{"compound": "Co2 Ni8 Pt1", "space_group": "C2/m, monoclinic", "method": "vdW-DF-C09", "electronic DOS in a window of about ±0.4 eV centered on the Fermi energy [states/eV per atom]": 1.343, "degree of spin polarisation around E_F [%]": -58.99, "largest on-site spin moment [μB]": 1.709}